First-principles data

| Formula | Symmetry | System | Functional | Remark | Result |
|---|---|---|---|---|---|
| CaNiGe2 | Cmcm | - | GGA-PBEsol | - | magnetization M 0.00 μ_B/atom |
| ThAuAl2 | Cmcm, no. 63 | (011)-oriented surface | r2SCAN meta-GGA | - | surface energy σ 1.18 J/m² |
| K4Zr5O12 | P-3m1, no. 164 | - | HSE06 hybrid DFT | - | calculated bandgap 4.61 eV |
| LiPtGa2 | Fm-3m | - | r2SCAN meta-GGA | +1.19 eV on another face | E_ads(H) − E_ads(S) (r2SCAN) 1.94 eV |
| RhBO3 | R-3c | - | HSE06 with spin-orbit coupling where it matters, at 300 K | - | m*_DOS,e (HSE06) 3.65 m0 |
| ScSbTe3 | R3m | - | HSE06 hybrid DFT | - | calculated minimum vertical gap between the valence and conduction bands 1.03 eV; calculated band gap including spin-orbit coupling 0.42 eV |
| Ba2ZnTeO6 | Fm-3m | - | r2SCAN+rVV10 | - | magnetization M 0.00 μ_B/atom |
| ordered AgIn0.5Ga0.5Se2 | I-4, no. 82 | - | r2SCAN meta-GGA | - | heat of formation -0.54 eV atom⁻¹ |